crystal, case, functional, remark, interatomic separation r(Cd-C) for the 4 C atoms closest to Cd [Å], harmonic cadmium–carbon stretch constant for the 4 closest carbon atoms [eV/Å²]
cubic diamond (carbon), "substitutional Cd atom, +1 charge state with 3 unpaired e⁻", DFT (PBEsol), "its small supercell probably lowers the symmetry; from a small supercell, whose images affect the defect strongly", 1.92, 24.1